Calculated properties

When Ti replacing C in 4H-silicon carbide (4H crystal, +2 charged defects at 1E20 cm^-3, Ti relaxes away from the C h-site, interstitial-like with an adjacent vacancy, no scattering by free electrons or holes) is calculated with r²SCAN + T-matrix and Boltzmann transport (remark: this method missed its lab check on dopants that give free carriers; the defect's scattering is probably a little low), the mean phonon-defect scattering rate from the force-constant change alone (2 THz) is 0.44 ns⁻¹, the mean phonon-defect scattering rate from the force-constant change alone (3 THz) is 2.7 ns⁻¹, the mean phonon-defect scattering rate from the force-constant change alone (4 THz) is 12 ns⁻¹, the mean phonon-defect scattering rate from the force-constant change alone (6 THz) is 160 ns⁻¹, the mean phonon-defect scattering rate from the force-constant change alone (8 THz) is 200 ns⁻¹ and the mean phonon-defect scattering rate from the force-constant change alone (12 THz) is 200 ns⁻¹.